Formula & Symmetry & Theory & Result \\
\hline
PdSi2Sr & Cmcm & r2SCAN & quadrupole coupling size (Pd) 69.7 MHz; highest NQR line (Pd) 19.3 MHz \\
K2Li2NpTe4 & C2/m & r²SCAN+rVV10 & quadrupole coupling size (Li) 0.022 MHz; highest NQR line (Li) 0.011 MHz \\
Zr2Au3Al2 & C2/m & r2SCAN & quadrupole coupling size (Al) 3.82 MHz; highest NQR line (Al) 1.05 MHz \\
AlVZr2 & P4/mmm & r2SCAN & quadrupole coupling size (V) 2.77 MHz; highest NQR line (V) 0.594 MHz; field gradient Vzz (Al) -0.96 ×10²¹ V/m²; field gradient's asymmetry (Al) 0.00; quadrupole coupling size (Al) 3.40 MHz; highest NQR line (Al) 1.02 MHz \\